Calculated properties

KLi₂Bi (space group Pmmn, no. 59) / DFT-PBE / density: 3.66 g/cm³ / energy above competing phases: -7 meV/atom / cohesive energy: 2.15 eV/atom